At the DD-PBE0 on HSE06 geometries level, Mg-site Hg (Hg<sub>Mg</sub>) in MgO (space group Fm-3m) (charge -1, spin 1/2, about Oh symmetry, nucleus: Hg with 6 O at 2.36 Å, part of the defect and with the most spin) (remark: the isotropic part lacks core polarization) shows an isotropic ¹⁹⁹Hg hyperfine coupling a of 26225 MHz and an axial ¹⁹⁹Hg hyperfine coupling b (A∥ = a + 2b) of 0.00 MHz.